Al$_3$Ag$_2$, (001) thin film, film thickness ~10 Å, plane indexed on the ordered lattice | r2SCAN (remark: doubtful) | density of electronic states g(E) within roughly 0.2 eV on either side of the Fermi level: 0.384 states/eV per atom
YB$_{12}$ (Fm$\bar{3}$m), (001)-oriented surface, 3.7 Å thick film | LDA | density of electronic states g(E) within roughly 0.2 eV on either side of the Fermi level: 0.378 states/eV per atom
tetragonal Ni2CeGe2(100) slab (I4/mmm, No. 139), 6.1-Å-thick slab | PBEsol | density of electronic states g(E) within roughly 0.2 eV on either side of the Fermi level: 1.883 states/eV per atom | DOS spin polarization near E$_F$: 53.26 % | maximum local spin moment: 0.712 Bohr magnetons
NiPtGeSi (Pmn2$_1$), (100)-oriented surface, 7.0 Å thick film | PBE | density of electronic states g(E) within roughly 0.2 eV on either side of the Fermi level: 0.473 states/eV per atom
NiCoFe (Imm2), (010)-oriented surface, 3.5 Å thick film | PBEsol | density of electronic states g(E) within roughly 0.2 eV on either side of the Fermi level: 1.517 states/eV per atom | DOS spin polarization near E$_F$: -77.70 % | maximum local spin moment: 2.768 Bohr magnetons
TiVO$_4$ (Cmmm), (100)-oriented surface, 9.8 Å thick film | PBE | density of electronic states g(E) within roughly 0.2 eV on either side of the Fermi level: 0.332 states/eV per atom | DOS spin polarization near E$_F$: 97.37 % | maximum local spin moment: 0.995 Bohr magnetons
PdSi, (001) thin film, ≈12 Å thick, Si → Ge substitution at the outermost Si sites | PBEsol | density of electronic states g(E) within roughly 0.2 eV on either side of the Fermi level: 0.387 states/eV per atom
NiCoB$_2$ (Amm2), (010)-oriented surface, 8.6 Å thick film | PBE | density of electronic states g(E) within roughly 0.2 eV on either side of the Fermi level: 0.513 states/eV per atom